a-InGaZnO4 with 6.9 surface OH sites per nm², band of the bend of OH bonded to Ga (the lower in wavenumber of 2 such; one mode per cell) at the reacting site before the step O-H* + HfCl4 → O-HfCl3* + HCl, 1.2 nm² cell
functional: PBEsol
remark: such values missed their lab check in r2SCAN+rVV10; one small patch, and a learned potential made the glass
vibrational frequency in the harmonic approximation: 813 cm⁻¹

hydroxylated α-cristobalite SiO2(101) (single silanols, 4.9 OH/nm²), band of the umbrella of CH3 bonded to Si (3 modes per cell) at the reacting site before the step O-SiMe3* + Si2Cl6 → O-Si(SiCl3)Cl2* + SiMe3Cl (earlier: SiMe3(NMe2) binds at O-H and loses NMe2 as HNMe2; SiCl3 = trichlorosilyl), 1.6 nm² cell
functional: rev-vdW-DF2
remark: such values missed their lab check in r2SCAN+rVV10
intensity-weighted band centre (harmonic): 1243 cm⁻¹

clean (111) surface of iridium, band of the antisymmetric C-H stretch of CH3 bonded to N (2 modes per cell) at the reacting site before the step SiMe3* → SiMe2* + Me* (earlier: SiMe3(NMe2) dissociates at its bond to NMe2), 1.0 nm² cell
functional: PBEsol
remark: such values missed their lab check in r2SCAN+rVV10
intensity-weighted band centre (harmonic): 2998 cm⁻¹

β-Si3N4(10-10) covered with NH2 (4.5 nm⁻²) and NH (4.5 nm⁻²), band of the antisymmetric Hf-N stretch of N bonded to two C and Hf (mixed with the rock of CH3 bonded to N; one mode per cell) at the reacting site after the step N-H* + Hf(NMe2)4 → N-Hf(NMe2)3* + HNMe2, 1.3 nm² cell
functional: rev-vdW-DF2
remark: such values missed their lab check in r2SCAN+rVV10; the product may have lower forms; less sure, as it couples to atoms that were held
vibrational frequency in the harmonic approximation: 502 cm⁻¹

otherwise hydrogen-terminated Si(110) surface, band of the Ge-H stretch of GeH2 bonded to Ge and Si (2 modes per cell) at the reacting site after the step Ge2H6(g) → Ge2H5* + H* (at two bonded surface atoms (bare Si and bare Si)), 1.3 nm² cell
functional: rev-vdW-DF2
remark: the product may have lower forms
intensity-weighted band centre (harmonic): 2037 cm⁻¹

wurtzite GaN [P63mc], Sc on Ga's site next to Si on Ga's site, charge +1, C1 symmetry, local vibrational mode: the highest of 7, mainly a stretch of N-Si
functional: r²SCAN
vibrational frequency in the harmonic approximation: 813 cm⁻¹
harmonic LVM frequency ω with ³⁰Si instead of ²⁸Si as the defect Si atom: 808 cm⁻¹
harmonic LVM frequency for ¹⁵N instead of ¹⁴N at one nitrogen located 1.75 Å from the defect silicon: 795 cm⁻¹

θ_O = 0.5 ML on W(110), threefold hollow sites, (2×1), band of the rock of CH3 bonded to Si (mixed with the antisymmetric Si-C stretch of CH3 bonded to Si; the 3rd highest in wavenumber of 3 such; 3 modes per cell) at the reacting site after the step SiMe3(NMe2) → SiMe3* + NMe2*, 1.1 nm² cell
functional: PBEsol
remark: such values missed their lab check in r2SCAN+rVV10; the product may have lower forms
intensity-weighted band centre (harmonic): 653 cm⁻¹

bare Mo(110), band of the antisymmetric Mo-C stretch of C bonded to three Mo and O (mixed with the skeletal bend at C bonded to three Mo and O; one mode per cell) at the reacting site after the step CoCp(CO)2 → Co(C5H5)(CO)* + CO*, 1.1 nm² cell
functional: PBEsol
remark: such values missed their lab check in r2SCAN+rVV10; the product may have lower forms
vibrational frequency in the harmonic approximation: 322 cm⁻¹